Calculated properties

a-InGaZnO (In:Ga:Zn = 2:2:1), In atom (bonded to 5 O at 2.05 to 2.57 Å), no defects, quench #2 / r2SCAN with semicore states (remark: such values missed their lab check, which had only other elements; a learned potential made the glass) / quadrupole coupling C_Q of ¹¹⁵In: 265 MHz